| formula | symmetry | case | functional | remark | result | expt. |
|---|---|---|---|---|---|---|
| orthorhombic NbPdWZr | Immm, No. 71 | -1% [010] uniaxial strain | r2SCAN+D3(BJ)-ATM | - | volume 17.1 Å³/atom | - |
| cubic FeLaO₆Sr₂ | Fm3̄m, No. 225 | - | SCAN | not the ground state | largest spin moment on one atom 2.601 μB | - |
| tetragonal Ca₂O₆ScTa | I4/m, No. 87 | - | r2SCAN | - | static dielectric constant 89.7 | - |
| orthorhombic AlNiW₂ | Pmm2, No. 25 | - | HISS | - | volume 14.1 Å³/atom | - |
| tetragonal Al₂FePt | P4/mmm, No. 123 | - | PBEsol | - | bulk modulus 201 GPa | - |
| anatase O₂Ti | - | +3% shear, axes [001] and [100] | r2SCAN+D3(BJ)-ATM | doubtful: the differences between the cells may be largely numerical noise or rounding | static dielectric constant 45.1 | unstrained O2Ti (anatase, I41/amd): static permittivity 31 (298 K, at 1 MHz) |
| rhombohedral ordered Sn₀.₅Ge₀.₂₅Si₀.₂₅ | R3m, No. 160 | biaxial ε_∥ = -3%, (0001) plane | GFN1-xTB (tight binding) | - | volume 27.0 Å³/atom | - |
| tetragonal HfMg₂Y₃ | P4/mmm, No. 123 | - | PBEsol | - | volume 26.4 Å³/atom | - |